BaMnBiF in P4/nmm by r²SCAN => largest atomic moment 4.29 μB, magnetisation 0.00 T, lead of parallel spins over the best other order -283 meV per magnetic atom
Be$_2$EuGe$_2$Li$_2$ in #194 by r²SCAN+rVV10 (remark: the magnetic order is undecided) => largest atomic moment 6.75 μB, magnetisation 0.00 T, size of the spin polarisation at Fermi level 0.0 %, lead of parallel spins over the best other order -1 meV per magnetic atom
Cl$_6$MnRe in #5 by r²SCAN+U => largest atomic moment 4.48 μB, magnetisation 0.00 T, lead of parallel spins over the best other order -11.5 meV per magnetic atom
AlB$_2$V$_2$ in #65 by r²SCAN => largest atomic moment 0.87 μB, magnetisation 0.50 T, size of the spin polarisation at Fermi level 28 %, lead of parallel spins over the best other order 59.5 meV per magnetic atom
Mn3HF5 in I4_1md, No. 109 by r²SCAN+U => largest atomic moment 4.25 μB, magnetisation 0.00 T, lead of parallel spins over the best other order -26 meV per magnetic atom
Cl$_6$GdNaRb$_2$ in #225 by r²SCAN+rVV10 (remark: the magnetic order is undecided) => largest atomic moment 6.94 μB, magnetisation 0.27 T, lead of parallel spins over the best other order 0.0 meV per magnetic atom
As$_4$Fe$_5$ in #99 by r²SCAN => largest atomic moment 2.53 μB, magnetisation 0.00 T, size of the spin polarisation at Fermi level 0.0 %, lead of parallel spins over the best other order -13 meV per magnetic atom
GaIn$_2$Mn$_3$Y$_3$ in #189 by r²SCAN => largest atomic moment 4.09 μB, magnetisation 0.00 T, size of the spin polarisation at Fermi level 0.0 %, lead of parallel spins over the best other order -170 meV per magnetic atom
CoCsKO$_3$ in #40 by r²SCAN+U => largest atomic moment 2.84 μB, magnetisation 0.00 T, lead of parallel spins over the best other order -263 meV per magnetic atom
tetragonal GaMn$_2$Pt by r²SCAN => largest atomic moment 3.87 μB, magnetisation 0.02 T, size of the spin polarisation at Fermi level 4 %, lead of parallel spins over the best other order -173 meV per magnetic atom
PrSbZr in #139 by r²SCAN+rVV10 (remark: 4f moments left out) => largest atomic moment 0.15 μB, magnetisation 0.06 T, size of the spin polarisation at Fermi level 20 %, lead of parallel spins over the best other order 17.5 meV per magnetic atom
CrFeNaO$_4$ in #7 by r²SCAN+U => largest atomic moment 3.89 μB, magnetisation 0.00 T, lead of parallel spins over the best other order -19.8 meV per magnetic atom
Be$_7$Mn$_5$ in #164 by r²SCAN => largest atomic moment 3.18 μB, magnetisation 0.00 T, size of the spin polarisation at Fermi level 0.0 %
Cu$_3$Mn$_4$O$_{12}$Sr in #204 by r²SCAN => largest atomic moment 2.44 μB, magnetisation 0.56 T, lead of parallel spins over the best other order 14 meV per magnetic atom
AlGdSi in #109 by PBE => largest atomic moment 7.01 μB, magnetisation 0.00 T, size of the spin polarisation at Fermi level 0.0 %, lead of parallel spins over the best other order -11 meV per magnetic atom
LiMn2FeO4 in Pmn21 by r²SCAN => largest atomic moment 3.84 μB, magnetisation 0.61 T, lead of parallel spins over the best other order -325 meV per magnetic atom